DFT results

- [Fe(C₆H₁₅NO₃)(H₂O)₅]3+ in water, octahedral, sextet, ligand bound by 1 alcohol O, protonated at alcohol O ×2 and amine N; ligand, in any protonation state: triethanolamine: B3LYP-D4/C-PCM with 12 explicit outer waters ⟨r(Fe–O_alc)⟩ 1.868 Å, mean Fe–O(H2O) bond length 2.090 Å, number of H-bonds donated by the solute to the outer waters 10, number of hydrogen bonds accepted from outer-sphere water molecules 4